Compound, System, Functional, Remark, Result
gas-phase reaction Hf(OMe)4 + H2O → Hf(OH)(OMe)3 + MeOH, -, CCSD(T)//PBE0-D3(BJ), not checked against measurements, enthalpy of reaction at 298 K 11.1 kJ mol⁻¹
the gas-phase reaction MoO2Br2 + Si(OOH)(OSiH3)3 → MoO2(OOSi(OSiH3)3)Br + HBr, second reactant: a molecular model of a hydroperoxide; surface modeled: silica, PBE0-D3(BJ)//ωB97X-D3(BJ), "not checked against measurements; the new group bends back onto the metal, which a surface may not allow", ΔH_rxn at 298 K 2.4 kJ mol⁻¹